Simulation summary

| formula | space group | system | functional | remark | result |
|---|---|---|---|---|---|
| free-standing (100) slab of polar orthorhombic (Pca21) ZrO2 with 6 cation layers | - | polar axis ∥ c, 2 O removed and 2 NH put in instead at each surface of a 26 Å² cell | HSE06 on r2SCAN+rVV10 geometries | not checked against measurements | surface energy (mean of both faces, relative to the crystal and free NH3 and H2O at 0 K) 2.67 J/m2; energy relative to the bulk monoclinic (P21/c) phase and free NH3 and H2O at 0 K 777.8 meV per cation; energy of the crystal that it was cut from relative to the bulk monoclinic (P21/c) phase 62.7 meV per cation; energy change from the bare film (per O replaced by NH, taking up NH3 and giving off H2O, negative if favorable) 1.042 eV |
| amorphous In-Ga-Zn oxide (In:Ga:Zn = 2:1:3) | - | In atom (bonded to 5 O; 2.85 Å from the defect) at interstitial H (charge +1; as a hydroxyl; nearest metals Zn at 2.4 Å, Zn at 2.4 Å, In at 2.7 Å, In at 2.8 Å and In at 2.8 Å) | HSE06 on r2SCAN geometries | such values missed their lab check, which had only other elements; a learned potential made the glass | quadrupole coupling C_Q of ¹¹⁵In -253 MHz |
| amorphous InGaZnO4 (a-InGaZnO4) | - | Zn atom (bonded to 4 O at 1.91 to 2.06 Å), quenched, defect-free, sample ID 1 | r2SCAN with semicore states | such values missed their lab check; a learned potential made the glass | quadrupole coupling C_Q of ⁶⁷Zn 23.2 MHz |
| Au2YSi2 | I4/mmm | monocrystalline with (101) top facet, current flow along [010], zero surface specularity | r2SCAN + a Boltzmann size-effect model | not checked against measurements; its bulk resistivity comes from a calculation that missed its lab check | thin-film resistivity at 295 K (5 nm thick) 38.4 μΩ cm; thin-film resistivity at 295 K (10 nm thick) 28.4 μΩ cm; thin-film resistivity at 295 K (20 nm thick) 23.2 μΩ cm |
| amorphous HfO2 with 6.7×10¹⁴ OH/cm² | - | reaction O-H* + BuCCH → O-(BuCCH·H)* (BuCCH = 1-hexyne), 1.19 nm² supercell, gas pressure 10 Pa | transition-state theory on optB88-vdW//r2SCAN+rVV10 | r2SCAN+rVV10 missed its lab check on sticking probabilities; a lower path may exist; one patch of a glass that a learned potential made | log10 of the net rate per site in s⁻¹, ignoring competing reactions (150 °C) -9.5; log10 of the net rate per site in s⁻¹, ignoring competing reactions (250 °C) -8.1; log10 of the net rate per site in s⁻¹, ignoring competing reactions (350 °C) -7.1; log10 of the net rate per site in s⁻¹, ignoring competing reactions (450 °C) -6.4 |
| interface model of monoclinic HfO2(001) on a-SiO2 | - | Hf atom (bonded to 6 O at 1.94 to 2.58 Å; 2.3 Å from the defect's centre; 1.0 Å into the monoclinic HfO2 from the interface) at an O vacancy (charge 0; 2.6 Å into the monoclinic HfO2 from the interface) in a stack | PBEsol ΔSCF on HSE06 geometries | atoms' shifts narrowly missed their lab check; one small model of the interface; the frozen core made Hf's shifts 21% too large in test molecules | core-level Hf 4f binding-energy shift (relative to the same atom without the defect) -0.40 eV; initial-state part of the Hf 4f shift (relative to the same atom without the defect) -0.03 eV; final-state (screening) part of the Hf 4f shift (relative to the same atom without the defect) -0.37 eV |
| c-BAs | - | C substitutional on B (C_B), charge +1, defect conc. 1E20 cm-3, w/o free-carrier scattering | PBEsol (partly with r2SCAN force constants) + T-matrix and Boltzmann transport | the same calculation in r2SCAN missed its lab check on dopants that give free carriers | lattice thermal conductivity at 200 K 907 W/(m K); lattice thermal conductivity at 400 K 508 W/(m K); lattice thermal conductivity at 600 K 309 W/(m K) |
| trimethylaluminum on Si(100)(2×1) with each dimer atom capped by one H | - | adsorbed as the whole molecule, 0.85 per square nanometre | RPA+rSE@PBEsol//r2SCAN+rVV10 | not checked against measurements; counts from the monomer, though the vapour can be largely dimers | adsorption energy (negative if bound) -0.53 eV |
| ScAl3 | Pm-3m | iodine trapped by the aluminum vacancy, I with 4 Sc and 8 Al neighbors, incl. vacancy formation, μ_I from HI with H2 released, μ_Al from pure Al | PBEsol on rescaled r2SCAN geometries | not checked against measurements | solution energy (without zero-point energy) 2.59 eV; solution energy (with zero-point energy from r2SCAN) 2.60 eV |
| dissociative electron capture by TeH(CF3) in the gas phase giving TeH + CF3⁻ | - | - | r2SCAN-D4//ωB97X-D3(BJ) | not checked against measurements | thermochemical threshold energy at 0 K 0.52 eV |
| gaseous SiMe3(iBu) | - | name: isobutyltrimethylsilane | ωB97X-D3(BJ) | - | Hirshfeld charge on the Si atom 0.38 e; Hirshfeld charge on each methyl ligand -0.10 e; Hirshfeld charge on the isobutyl ligand -0.08 e |
| polar orthorhombic (Pca21) Hf0.5Zr0.5O2 with Gd on 6.25% of the cation sites and compensating vacancies on 1.56% of the O sites | - | (111) film at +1% biaxial strain, one quasi-random Hf15Zr15Gd2O63 cell, single domain, axis 1 the long one and 3 along the polarization as counted from fluorite | r2SCAN | not checked against measurements | piezoelectric constant d33,f of a clamped film (along its normal) -1.69 pm/V |
| wurtzite GaN | P63mc | Fe on Ga's site next to a vacancy of Ga, charge -2, spin 3, about C1 symmetry, nucleus: Ga with 4 N at 1.86 to 1.98 Å, 3.13 Å from the atom with the most spin, mean of 2 alike | DD-PBE0 on HSE06 geometries | - | quadrupole coupling eQVzz/h of ⁶⁹Ga -24.0 MHz; net spin on the atom (in its Voronoi cell) 0.023 electrons |
| TiN | Fm-3m | close-packed ledge of type B (triangular microfacet) on the (111) surface, N-terminated,, stepped (553) surface, 11.2 Å terraces separated by unreconstructed monolayer-high steps, edge termination favored by PBEsol at the middle of the chemical potential range, least coordinated site N with 3 neighbors, 0.67 N atoms per period short of the bulk-plus-terrace count, mean value for N atoms having 3 neighbors in a 2.53 Å radius | PBEsol | - | outward displacement from the bulk site (normal to the vicinal surface) -0.16 Å; mean change in its bond lengths from the bulk -9.3 % |
| an O vacancy with added H near the interface of amorphous HfO2 on amorphous InGa3Zn2O8 | - | 1.0 Å into the amorphous HfO2 from interface 1 | r2SCAN | one site in one model; includes a wider rearrangement of the stack; a lower structure may be missing; the passivant doesn't stay bonded at the defect; not checked against measurements | passivation reaction energy (negative if exothermic) exchanging atoms with H2 molecules (Fermi level at mid-gap of amorphous InGa3Zn2O8) -1.38 eV |
| Ag | Fm-3m | free-standing 0.24 nm thick (111) film, 1 atomic layer, 300 K, current along [1-21] | PBEsol + non-self-consistent spin-orbit coupling on rescaled r2SCAN geometries | not checked against measurements | ballistic conductance per width 2.92 G₀/nm; ballistic conductance per cross-sectional area 0.966 ×10¹⁵ S/m²; ratio to the bulk's ballistic conductance per area 1.09; ratio to the bulk's conductivity (at the same constant relaxation time) 1.17 |